Simulation summary

Formula & Theory & Remark & Energy of a form that breaks surface bonds, relative to the lowest intact form [eV] \\
\hline
Zn_6 on the Ru(0001) surface with θ_H = 1 ML in fcc hollows & r2SCAN+rVV10 & this method missed its lab check; reactions weren't searched for, so a lower one may exist & -0.26 \\